{"compound": "FeMg₁₄Sn", "space_group": "P6̄m2", "method": "r2SCAN meta-GGA", "mean net atomic charge of Mg from Bader analysis [e]": 0.60, "mean net atomic charge of Fe from Bader analysis [e]": -3.90, "mean net atomic charge of Sn from Bader analysis [e]": -3.08}